Calculated properties

A nitrogen-on-oxygen substitution in Cs2RbOCl in Cmcm (1 out of 6) was studied in PBEsol, where its net spin magnetization integrated over the cell equals 1 Bohr magnetons and its maximum spin magnetic moment on a single atom equals 0.910 Bohr magnetons.